GeSnS2Te2 [P3m1] by DFT (LDA) -> volume per atom 24 Å³/atom
RhIrSr2N2 [Pmmm] by HISS -> electronic DOS in a window of about ±0.2 eV centered on the Fermi energy 0.231 states/eV per atom
AlPS2TeSe [P1], 2 + 2 superlattice by DFT-r2SCAN -> static k value 8
LiHg2BSe4 [I-4], +3% biaxial strain in the (001) plane, other dimensions held by DFT-HSE06 -> lowest optical-branch frequency at the BZ center (negative for an imaginary mode) 32.01 cm^-1